Calculated properties

| Formula | System | Theory | Remark | Hf 4f binding-energy shift from gaseous HfF₄ (Fermi-level reference for the solid, vacuum-level reference for the gas) [eV] |
|---|---|---|---|---|
| TiN(111)/o-Hf₀.₅Zr₀.₅O₂/TiN(111) capacitor with 5.6 excess O atoms/nm² | Hf atom (bonded to 6 O at 2.00 to 2.28 Å; 2.1 Å from the defect's centre; 2.8 Å into the orthorhombic Hf0.5Zr0.5O2 from the electrode's outer plane that the polarization points towards) at an O vacancy (3.9 Å into the orthorhombic Hf0.5Zr0.5O2 from the electrode's outer plane that the polarization points towards) in a stack | r2SCAN ΔSCF | atoms' shifts narrowly missed their lab check; one small model of the interface; the oxide has a head-to-head domain wall; a final state screened by an electron from the metal, up to 1 eV under the poorly screened one; the oxide's binding energies are probably too high | -8.79 |
| monoclinic HfO2(010) between W(110) electrodes with 5.6 more O per nm² | Hf atom (bonded to 6 O at 2.02 to 2.34 Å and 1 C at 2.23 Å; bonded to the added C; 3.1 Å into the monoclinic HfO2(010) from the electrode's outer plane) at C on O's site (1.5 Å outside the electrode's outer plane) in a stack | r2SCAN ΔSCF | atoms' shifts narrowly missed their lab check; one small model of the interface; the oxide's binding energies are probably too high | -8.86 |
| HfO₂ (amorphous) contacted on both sides by TiN(001) | Hf atom (bonded to 5 O at 2.01 to 2.43 Å and 2 N at 2.12 to 2.50 Å; bonded to the added N; 2.6 Å into the amorphous HfO2 from the electrode's outer plane) at interstitial N (2.2 Å into the amorphous HfO2 from the electrode's outer plane) in a stack | PBEsol ΔSCF on r2SCAN geometries | atoms' shifts narrowly missed their lab check; one small model of the interface; the stack has a lower, rebuilt form; includes a wider rearrangement of the stack; the oxide's binding energies are probably too high | -8.81 |
| amorphous HfO2 between TaN(001) electrodes with 4.8 more O per nm² | Hf atom (bonded to 6 O at 1.98 to 2.60 Å; 2.7 Å from the defect's centre; 2.9 Å into the amorphous HfO2 from the electrode's outer plane) at an N vacancy (0.3 Å outside the electrode's outer plane) in a stack | PBEsol ΔSCF on r2SCAN geometries | atoms' shifts narrowly missed their lab check; one small model of the interface; the stack has a lower, rebuilt form; includes a wider rearrangement of the stack; atoms move off their sites; a final state screened by an electron from the metal, up to 1 eV under the poorly screened one; the oxide's binding energies are probably too high | -8.28 |